DFT (r2SCAN) run on Mg6CoGe2H6 in Immm, orthorhombic finished: maximum magnetic moment on an individual atom = 0.56 Bohr magnetons, saturation magnetic polarisation J_s = 0.00 T, absolute value of the spin polarization at E_F = 0.0 %, energetic preference for ferromagnetism over the lowest-lying alternative ordering = -23.5 meV per magnetic atom
r²SCAN+rVV10 run on ZrSnSe2S2 in P-3m1 finished: average volume per atom = 25 Å³ per atom
DFT (r2SCAN) run on PbPdF6 in R-3, rhombohedral finished: formation energy per atom = -1.9 eV/atom
DFT (r2SCAN) run on Hg2(CN2)Cl2 in P21/c, monoclinic finished: clamped-ion permittivity ε_∞ computed with the r2SCAN functional = 4.17
Boltzmann transport at a constant relaxation time (r²SCAN's bands fitted to HSE06's, with spin-orbit coupling) run on ZrCl2 in C2/m, temperature: 600, bands: hse06, doping: 20 finished: thermopower at 600 K for electron doping of 10²⁰ cm⁻³ within the constant scattering time approximation = -342 μV/K, inertial (conductivity) effective mass at 600 K with 10²⁰ electrons/cm³ = 0.74 m0, complexity factor N_v*K* at an electron doping level of 10²⁰ cm⁻³ and T = 600 K = 9.4, peak thermoelectric power factor (PF) for electrons at 600 K with a constant relaxation time of 10 fs = 80.8 μW/(cm K²), n-type PF_max (best axis, 600 K, τ = 10 fs) = 242.5 μW/(cm K²), n-type PF_best/PF_worst at 600 K and the optimal doping for the best axis = 973.7
DFT (r2SCAN) run on V2Os in I4/mmm, tetragonal finished: ρ = 12.13 g/cm³, cohesion energy = 6.24 eV/atom, total DOS at the Fermi energy = 0.61 per eV per atom
DFT (r2SCAN) run on LaSbO2Cl2 in Cm finished: total magnetic moment per atom = 0.0 μ_B/atom
r²SCAN+rVV10 run on RbAs4O6Br in P6/mmm finished: ρ = 4.31 g/cm³, energy relative to the most stable decomposition products = -39 meV atom⁻¹, cohesion energy = 4.09 eV/atom